Computed values

Compound, Space group, Method, Result
Tl₂Ag₂HfTe₄, C2/m, HSE06, calculated minimum direct energy gap 0.70 eV; density ρ 8.05 g/cm³; formation energy with respect to competing phases 22 meV/atom
K3VO4, P213, HSE06, calculated minimum direct energy gap 5.74 eV
ZnAlON, P3m1, HSE06, calculated minimum direct energy gap 3.83 eV
CaCu₂O₂, I4₁/amd, HSE06, calculated minimum direct energy gap 2.75 eV